Crystal  Symmetry  System  Theory  Result
Al2Se4Zn  No. 166  +1% equibiaxial strain in (0001)  HSE06+D3  electron effective mass 0.18 electron masses
Ag3Cu3Sb2Sn2  No. 6  -  DFT-r2SCAN  volume 19.5 Å³ per atom
PtCo3Al4  P4/mmm  -  PET-MAD-S 1.6 (machine-learned potential)  volume 12.1 Å³ per atom
CeO4W  No. 15  -  HISS  magnetic moment 0.33 μB per atom
Cu5Ir4Ni  No. 156  -  HISS  density of states within about 0.2 eV of the Fermi level 0.382 states/eV per atom; spin polarisation near the Fermi level -8.38 %; largest spin moment on one atom 1.254 μB
AgGe2Ti  No. 129  -  DFT-HSE06  formation energy -0.20 eV per atom
C10H12N2  P21/c  at 2 GPa  PBEsol+D3(BJ)  electron effective mass 1.26 electron masses
HgPb2Se3  No. 71  -  DFT-r2SCAN  formation energy -0.47 eV per atom
CSe2  No. 60  -  DFT (LDA)  formation energy 0.88 eV per atom
AsAu6Cd  No. 25  -  PBEsol+D3(BJ)  calculated band gap 0.00 eV
AlLiS2  No. 160  -  r2SCAN50  calculated smallest direct gap 6.447 eV; median energy of the optical transitions 10.65 eV
SiV5  No. 65  -  PET-MAD-S 1.6 (machine-learned potential)  bulk modulus 175 GPa
Co2NiSi5Ti  No. 156  -  M11-L  reflectance at 589 nm 46.06 %; refractive index at 589 nm 4.105; extinction coefficient at 589 nm 2.093; refractive index at 193 nm 1.817; extinction coefficient at 193 nm 2.666
CoFeNiV  No. 47  -  MACE-MPA-0 (machine-learned potential)  lowest optical phonon at the zone centre (negative if imaginary) 151.8 cm⁻¹
Zr4MoGa3  I4/mcm  at 16 GPa  DFT-HSE06  density of states within about 0.4 eV of the Fermi level 0.665 states/eV per atom
stibnite Sb2S3  Pnma  +1.5% shear strain between [001] and [010]  r2SCAN+D3(BJ)  electron effective mass 0.41 electron masses
GaMoNi2  No. 123  -  rMS-RPBEl  calculated band gap 0.00 eV
Co2Mg2Sn  No. 127  -  PBEsol+DMFT  largest lasting moment of a d shell in the paramagnet 0.284 μB; largest instantaneous moment of a d shell 1.357 μB; mass enhancement of the quasiparticles 1.522
LiAuAl2Se4  I-42m  -  HSE03  calculated band gap 2.00 eV
KNaO4PTl  No. 82  -  DFT-HSE06  formation energy -2.03 eV per atom
O6SbSrV  No. 1  -  DFT-PBEsol  volume 13.9 Å³ per atom
CuPbS3Y  No. 11  -  PET-MAD-S 1.6 (machine-learned potential)  formation energy -1.34 eV per atom
InPd3Sc4  No. 166  -  DFT-PBEsol  elastic constant C33 176.9 GPa; elastic constant C44 31.98 GPa; Poisson's ratio (Hill average) 0.349; longitudinal speed of sound in a polycrystal 4.798 km/s; transverse speed of sound in a polycrystal 2.309 km/s; elastic Debye temperature 292.4 K
C6Cl2F4  No. 14  -  r2SCAN+D3(BJ)-ATM  lowest optical phonon at the zone centre (negative if imaginary) 21.96 cm⁻¹; mean electronic relative permittivity 2.437; long-wavelength refractive index (mean over directions) 1.561